Computed values

InGa$_5$P$_6$ in No. 8 by PBEsol -> bulk modulus B 81 GPa
ordered SnSe$_{0.25}$S$_{1.75}$ in No. 160 by PET-OMat-S (machine-learned potential) -> bulk modulus B 37 GPa
AlGa2As3 in I-4m2 by PBE -> bulk modulus B 63 GPa
β-Ge3N4 in P63/m by PBE -> bulk modulus B 174 GPa; vs lab value: bulk modulus = 218 GPa (β)
ScAlO3 in R32 by SevenNet-l3i5 (machine-learned potential) -> bulk modulus B 196 GPa; vs lab value: ScAlO3 (GdFeO3-type perovskite, Pnma): bulk modulus = 218 GPa (isothermal, from high-pressure compression)
Zn$_{10}$S$_6$Te$_3$Se in No. 1 by PET-OMat-S+D3(BJ) (machine-learned potential) -> bulk modulus B 64 GPa
Zr2NiZnAl2 in C2/m by PET-OMat-S (machine-learned potential) -> bulk modulus B 113 GPa
TiPtSi$_2$ in No. 31 by MACE-MPA-0 (machine-learned potential) -> bulk modulus B 147 GPa
Cu$_3$Ni$_5$ in No. 139 by SevenNet-l3i5 (machine-learned potential) -> bulk modulus B 171 GPa
PdPt$_3$S$_3$Te in No. 6 by PET-OMat-S (machine-learned potential) -> bulk modulus B 100 GPa
NbMnB2 in Amm2 by PET-OMat-S (machine-learned potential) -> bulk modulus B 237 GPa
Hf$_8$Al$_3$Ge in No. 89 by PET-OMat-S (machine-learned potential) -> bulk modulus B 114 GPa
Si$_8$Ge$_3$C$_3$Sn$_2$ in No. 156 by MACE-MPA-0 (machine-learned potential) (remark: doubtful: it relaxed to a cell whose proportions differ from the given one's by over 8%) -> bulk modulus B 69 GPa
Nb4C5 in I4/m by PET-OMat-S (machine-learned potential) -> bulk modulus B 235 GPa
Nowotny–Juza lithium zinc phosphide by PET-MAD-S 1.6 (machine-learned potential) -> bulk modulus B 67 GPa
FeSbO4 in I41md by CHGNet 0.3.0 (machine-learned potential) -> bulk modulus B 132 GPa